{"formula": "Na3Au3Sb2", "sg": "R-3m, rhombohedral", "xc": "DFT (PBE)", "formation energy per atom [eV/atom]": -0.38}
{"formula": "CoPd2Ni", "sg": "Pmm2, orthorhombic", "case": "substitutional iron impurity at the cobalt site, 25% Fe", "xc": "DFT (PBEsol)", "unit cell dimension a [Å]": 2.641, "lattice constant b [Å]": 3.606, "length of lattice vector c [Å]": 5.352, "average of the 12 shortest interatomic distances from the doping site [Å]": 2.603, "volumetric strain based on volume per atom [%]": 0.464}
{"formula": "CoIr3", "sg": "Pm-3m, cubic", "xc": "PET-OMat-S (machine-learned potential)", "mixing energy relative to Ir and Co in the Fm-3m structure [meV/atom]": 33.81}
{"formula": "HfCd", "sg": "P4/nmm, tetragonal", "xc": "WC", "electronic DOS in a window of about ±0.2 eV centered on the Fermi energy [states/eV per atom]": 0.581}
{"formula": "GeSiO4", "sg": "C2221, orthorhombic", "case": "substitutional iron impurity at the silicon site, 1 in 4", "xc": "r2SCAN meta-GGA", "remark": "doubtful", "calculated maximum gap around the Fermi energy [eV]": 1.170}
{"formula": "VSe(11-20)", "sg": "P63/mmc, hexagonal", "case": "7.3 Å film", "xc": "DFT (PBEsol)", "remark": "not the ground state", "net magnetic moment μ [μ_B/atom]": 1.03}
{"formula": "NbWGe2Si2(100)", "sg": "C2/m, monoclinic", "case": "8.1 Å film", "xc": "DFT (PBEsol)", "electronic DOS in a window of about ±0.2 eV centered on the Fermi energy [states/eV per atom]": 0.568}
{"formula": "Ba2ZrSnO6", "sg": "P4/mmm", "xc": "DFT (PBEsol)", "εs": 30.6}
{"formula": "LaNiSi(110)", "sg": "I41md, tetragonal", "case": "7.4 Å film", "xc": "DFT (PBE)", "surface energy per unit area [J/m2]": 1.12}
{"formula": "Ba2HgZnO4", "sg": "P4/mmm, tetragonal", "case": "neutral oxygen vacancy (6-fold site), under +2% of biaxial strain in the (001) plane (on the ordered crystal's own axes), 32-atom cell, from the pure elements", "xc": "DFT (PBEsol)", "remark": "doubtful: it includes the strain energy of another functional's geometry", "formation energy E_f [eV]": 3.35}
{"formula": "Al3In", "sg": "I4/mmm, tetragonal", "xc": "DFT (PBEsol)", "electronic DOS in a window of about ±0.2 eV centered on the Fermi energy [states/eV per atom]": 0.405, "mean Fermi velocity ⟨vF⟩ [10⁵ m/s]": 14.42}
{"formula": "Pt3Au2Ag", "sg": "Amm2, orthorhombic", "xc": "DFT (PBEsol)", "unit cell dimension a [Å]": 4.762, "lattice constant b [Å]": 2.772, "length of lattice vector c [Å]": 14.43, "density ρ [g/cc]": 18.95, "average nearest-neighbor distance [Å]": 2.767, "shortest interatomic distance d_min [Å]": 2.764}
{"formula": "L10 NiFe", "sg": "P4/mmm, tetragonal", "xc": "DFT (PBE)", "electronic DOS in a window of about ±0.2 eV centered on the Fermi energy [states/eV per atom]": 0.614, "mean Fermi velocity ⟨vF⟩ [10⁵ m/s]": 4.588, "electron spin polarization in an energy window around EF [%]": -31.93, "largest atomic spin magnetic moment [Bohr magnetons]": 2.544, "measured": "Fe0.5Ni0.5 (alloy, Fm-3m): ordered moment 2.54 μB (single crystal, for Fe, 300 K, disordered, neutron scattering)"}
{"formula": "KCoO2", "sg": "Cmme, orthorhombic", "case": "substitutional tin impurity at the cobalt site, 1 in 8", "xc": "DFT-LDA", "remark": "doubtful: the moment doesn't fit the electron count, so bands are partly filled on this k-mesh", "total spin magnetic moment of the cell [Bohr magnetons]": 3.529, "largest atomic spin magnetic moment [Bohr magnetons]": 2.251}
{"formula": "W2MoS5Se", "sg": "Cm, monoclinic", "xc": "PBE+D3(BJ)", "formation energy per atom [eV/atom]": -0.91}
{"formula": "tetragonal CsO2(100)", "case": "11.2 Å film", "xc": "DFT (PBE)", "electronic DOS in a window of about ±0.2 eV centered on the Fermi energy [states/eV per atom]": 2.252}
{"formula": "LiBiCl2Br2", "sg": "Cmmm, orthorhombic", "case": "2D sheet, 1 layer", "xc": "PBE0@PBE", "IP [eV]": 7.66}
{"formula": "HfZrS2Se2", "sg": "Cm, monoclinic", "case": "2D sheet, 1 layer", "xc": "HSE06@PBE", "IP [eV]": 6.17}
{"formula": "NbW2MoSe8", "sg": "P-6m2, hexagonal", "case": "neutral niobium on the tungsten site, 36-atom cell, from the pure elements", "xc": "MACE-MPA-0 (machine-learned potential)", "remark": "doubtful: it includes the strain energy of another functional's geometry", "formation energy E_f [eV]": -1.07}
{"formula": "K2TaNbO6", "sg": "C2", "xc": "DFT (PBEsol)", "unit cell dimension a [Å]": 7.965, "lattice constant b [Å]": 8.027, "length of lattice vector c [Å]": 3.982}
{"formula": "KNa4Ba", "sg": "P-6m2, hexagonal", "xc": "MACE-MPA-0 (machine-learned potential)", "compression modulus [GPa]": 7}
{"formula": "wurtzite AlP", "sg": "P63mc", "case": "(11-20) surface, 5.8 Å film", "xc": "PBE+D3", "calculated Eg [eV]": 1.30, "measured": "bulk AlP (F-43m): band gap 2.5 eV (300 K)"}
{"formula": "Al3As2P", "sg": "Cc, monoclinic", "xc": "DFT (PBEsol)", "volume per atom [Å^3/atom]": 22.1}
{"formula": "AlIn2Ga3As6(10-10)", "sg": "P31m, trigonal", "case": "6.1 Å film", "xc": "DFT (PBEsol)", "surface energy per unit area [J/m2]": 0.59}
{"formula": "SrCu2As2", "sg": "I4/mmm", "case": "(101) surface, 11.6 Å film", "xc": "RPBE", "remark": "doubtful: it includes the strain energy of another functional's geometry", "surface energy per unit area [J/m2]": 0.51}
{"formula": "Cu3Au-type MnZn3", "xc": "DFT (PBEsol)", "remark": "not the ground state", "electronic DOS in a window of about ±0.2 eV centered on the Fermi energy [states/eV per atom]": 0.583, "mean Fermi velocity ⟨vF⟩ [10⁵ m/s]": 4.850, "electron spin polarization in an energy window around EF [%]": -27.92, "largest atomic spin magnetic moment [Bohr magnetons]": 2.846, "measured": "MnZn3 (α): ordered moment 2.5 μB (for Mn, neutron diffraction)"}
{"formula": "ZnInAlO4", "sg": "Imma, orthorhombic", "case": "substitutional cadmium impurity at the indium site, 1 in 4", "xc": "r2SCAN meta-GGA", "calculated maximum gap around the Fermi energy [eV]": 2.236, "calculated HOMO-LUMO energy gap ΔEHL [eV]": 0.000}
{"formula": "Cd3SSeTe", "sg": "Cm, monoclinic", "xc": "Stillinger-Weber (force field)", "remark": "without LO-TO splitting", "highest optical phonon frequency at Γ [cm⁻¹]": 354}
{"formula": "HfZr2TiO8(010)", "sg": "Cmmm, orthorhombic", "case": "10.3 Å film", "xc": "DFT (PBE)", "surface energy per unit area [J/m2]": 0.87}
{"formula": "HfSSe", "sg": "P2/m, monoclinic", "case": "2D sheet, 3 layers", "xc": "rev-vdW-DF2", "electron band mass [m_0]": 0.33}
{"formula": "CdZnSeTe", "sg": "R3m", "case": "Ag substituting for Zn, 1 in 7", "xc": "DFT-LDA", "substitution energy E_sub [eV]": 0.92}
{"formula": "Mg2GeSiN4", "sg": "P21, monoclinic", "xc": "HSE06@PBE", "calculated Eg [eV]": 4.66}